tetragonal Ba2Ag6As5 [#139] | SevenNet-l3i5 (machine-learned potential) | E_f: -0.39 eV/atom
orthorhombic CaMgTi4O8 [#38] | HSE06 | E_f: -2.98 eV/atom
monoclinic In4S3Se3 [#5] | PET-MAD-S 1.6 (machine-learned potential) | E_f: -0.69 eV/atom
orthorhombic Sc3Al2As3Se3 [#25] | LAK | E_f: -1.05 eV/atom
monoclinic SbGaTe3 [#11], freestanding sheet, 1 layer | MACE-MPA-0 (machine-learned potential) (remark: doubtful: it includes the strain energy of another functional's geometry) | E_f: -0.22 eV/atom
ZrTi3Ta4Ge4 [Amm2] | PBEsol | E_f: -0.55 eV/atom
monoclinic Au9Cu [#10] | PET-OMat-S (machine-learned potential) (remark: doubtful) | E_f: -0.01 eV/atom
MnGe2 [I4/mcm] | HSE06 (remark: doubtful: it includes the strain energy of another functional's geometry) | E_f: 0.25 eV/atom
TiSnSe2Te2 [P2/m] | r2SCAN+D3(BJ) | E_f: -0.62 eV/atom
monoclinic In5GaAs2Sb4 [#5] | r2SCAN+D3(BJ)-ATM | E_f: -0.25 eV/atom
PtTe5 [P2/m] | r2SCAN+SOC (remark: doubtful: it includes the strain energy of another functional's geometry) | E_f: -0.16 eV/atom
monoclinic PdAu3Al4 [#9] | BEEF-vdW | E_f: -0.42 eV/atom
rhombohedral IrNi2AgO6 [#146] | r2SCAN (remark: doubtful) | E_f: -0.76 eV/atom
tetragonal W4Os8Ga3Sn [#139] | PBEsol | E_f: 0.10 eV/atom
cubic TaNb3B4 [#221] | r2SCAN | E_f: -0.69 eV/atom
trigonal ZrTiNb2Mn8 [#156] | AM05 (remark: doubtful: it includes the strain energy of another functional's geometry) | E_f: -0.23 eV/atom